With DFT (PBE), we obtain for PbMg2S2Se (P3m1) a density of 3.907 g/cm³, a mean distance to the nearest neighbour of 2.566 Å, a lattice constant a of 4.194 Å, a lattice constant c of 11.13 Å and a mean distance from the Mg site to its 4 nearest neighbours of 2.548 Å.